Calculated properties

FrLuF4 (C2/c, monoclinic) by r2SCAN meta-GGA -> hole mass (at 2° from a) 9.5 m_e, hole mass (at 2° from the normal to the ab plane) 43 m_e
alpha-eucryptite (LiAlSiO4) (R3, rhombohedral) by r2SCAN meta-GGA -> hole mass (in the ab plane) 6.0 m_e, hole mass (along c) 5.5 m_e
KNa2IrCl6 (R3) by r²SCAN+rVV10 -> hole mass (in the ab plane) 4.5 m_e, hole mass (along c) 3.6 m_e
Lu2Ti2O7 (C2/m, monoclinic) by r2SCAN meta-GGA -> hole mass (at 37° from a) 1.0 m_e, hole mass (at 37° from the normal to the ab plane) 2.0 m_e, hole mass (along b) 3.9 m_e
Eu3NbO7 (P-1, triclinic) by r2SCAN meta-GGA -> hole mass (at 10° from [1−10]) 6.8 m_e, hole mass (at 5° from c) 10 m_e, hole mass (at 10° from [110]) 32 m_e
C10H6N8 (P21/c) by r²SCAN+rVV10 -> hole mass (along b) 4.2 m_e, hole mass (at 10° from [10−1]) 5.9 m_e
Li2PbNpBr8 (P-1, triclinic) by r²SCAN+rVV10 -> hole mass (at 4° from c) 0.72 m_e, hole mass (at 12° from [1−10]) 2.5 m_e, hole mass (at 8° from [110]) 12 m_e
YAgS2 (P3m1) by r2SCAN meta-GGA -> hole mass (in the ab plane) 1.9 m_e, hole mass (along c) 0.63 m_e
K2Be2Si3O9 (P21/c, monoclinic) by r2SCAN meta-GGA -> hole mass (along b) 9.0 m_e, hole mass (at 8° from [10−1]) 12 m_e, hole mass (at 2° from [101]) 16 m_e
PdCrO4 (C2/c) by r2SCAN meta-GGA -> hole mass (along [10−1]) 1.0 m_e, hole mass (along [101]) 2.3 m_e, hole mass (along b) 18 m_e
Ce(CO3)2 (I-42d, tetragonal) by r2SCAN meta-GGA -> hole mass (in the ab plane) 3.0 m_e, hole mass (along c) 3.6 m_e
Ag3CuSe2 (Ibam, orthorhombic) by r2SCAN meta-GGA -> hole mass (along c) 0.74 m_e, hole mass (along b) 0.85 m_e, hole mass (along a) 2.5 m_e
BaNpNbO6 (P-31c, trigonal) by r2SCAN meta-GGA -> hole mass (in the ab plane) 5.4 m_e
Ca4DyO(BO3)3 (Cm) by r2SCAN meta-GGA -> hole mass (along b) 2.5 m_e, hole mass (at 16° from [101]) 3.0 m_e, hole mass (at 28° from [10−1]) 21 m_e
LiRaCuF6 (P312) by r2SCAN meta-GGA -> hole mass (in the ab plane) 10 m_e, hole mass (along c) 7.9 m_e
HgPdP2O7 (C2/c, monoclinic) by r2SCAN meta-GGA -> hole mass (along c) 2.3 m_e, hole mass (along b) 34 m_e, hole mass (normal to the bc plane) 39 m_e
BaTe3O7 (P21/c, monoclinic) by r2SCAN meta-GGA -> hole mass (at 8° from the normal to the bc plane) 12 m_e, hole mass (along b) 14 m_e, hole mass (at 8° from c) 24 m_e
VBO4 (P-1) by r2SCAN meta-GGA -> hole mass (at 7° from a) 2.9 m_e, hole mass (at 13° from [01−1]) 11 m_e, hole mass (at 19° from [011]) 16 m_e
scheelite-type YAsO4 (I41/a) by r2SCAN meta-GGA -> hole mass (in the ab plane) 2.9 m_e, hole mass (along c) 8.2 m_e
Sr5Ga2F16 (Ccce, orthorhombic) by r2SCAN meta-GGA -> hole mass (along b) 15 m_e, hole mass (along a) 27 m_e, hole mass (along c) 48 m_e
Fe2TcBr8 (C2/m, monoclinic) by r²SCAN+U+rVV10 -> hole mass (at 24° from the normal to the ab plane) 4.3 m_e, hole mass (along [101]) 20 m_e, hole mass (along b) 23 m_e
NaAcOsO6 (P312, trigonal) by r2SCAN meta-GGA -> hole mass (in the ab plane) 17 m_e, hole mass (along c) 2.7 m_e
Ba3Bi2TeO9 (P-3c1, trigonal) by r2SCAN meta-GGA -> hole mass (in the ab plane) 1.4 m_e, hole mass (along c) 1.1 m_e
RbOsHBr6 (P1, triclinic) by r²SCAN+rVV10 -> hole mass (at 5° from the normal to the bc plane) 3.3 m_e, hole mass (at 14° from b) 4.4 m_e, hole mass (at 12° from c) 18 m_e
Bi2HgO4 (C2/m, monoclinic) by r²SCAN+rVV10 -> hole mass (at 10° from the normal to the bc plane) 0.95 m_e, hole mass (along b) 1.4 m_e, hole mass (at 10° from c) 1.5 m_e
SrPd4O8 (R-3m, rhombohedral) by r2SCAN meta-GGA -> hole mass (in the ab plane) 2.7 m_e
Cs2NaTlSb2 (Ibam, orthorhombic) by r²SCAN+rVV10 -> hole mass (along a) 0.32 m_e, hole mass (along c) 0.81 m_e, hole mass (along b) 3.1 m_e
Na6H5Cl (C2/m, monoclinic) by r2SCAN meta-GGA -> hole mass (at 10° from [10−1]) 2.1 m_e, hole mass (along b) 2.2 m_e, hole mass (at 10° from [101]) 3.1 m_e
C8H6ClNO4 (P-1, triclinic) by r²SCAN+rVV10 -> hole mass (at 10° from [110]) 4.6 m_e, hole mass (at 16° from [1−11]) 12 m_e
Cs2Zn3S4 (Ibam, orthorhombic) by r²SCAN+rVV10 -> hole mass (along b) 1.8 m_e, hole mass (along a) 1.8 m_e, hole mass (along c) 2.5 m_e
InPuO4 (Cmmm, orthorhombic) by r2SCAN meta-GGA -> hole mass (along c) 1.1 m_e, hole mass (along b) 3.2 m_e, hole mass (along a) 3.3 m_e
Ba3P4 (Fdd2) by r²SCAN+rVV10 -> hole mass (along b) 0.86 m_e, hole mass (along c) 0.98 m_e, hole mass (along a) 1.1 m_e